DFT results

With r²SCAN, we obtain for interstitial C paired with interstitial O in cubic rhodium metal (Fm3̄m) (108-site supercell, 3.33 Å apart, sharing 1 host neighbour, C beside 6 Rh, O beside 4 Rh) a change in the relaxation volume on pairing of 0.3 Å³, a largest displacement of a host atom of 0.29 Å, a Bader charge of C of -0.55 e, a shortest C-Rh distance of 1.94 Å, a Bader charge of O of -0.85 e and a shortest O-Rh distance of 1.90 Å.